First-principles data

Compound & Symmetry & Case & Functional & (−1/0) charge transition level above the VBM [eV] & (−1/0) charge transition level below the CBM [eV] \\
\hline
Cu2ZnSiSe2S2 & C2 & Cu vacancy & HSE06 & 0.11 & 1.95 \\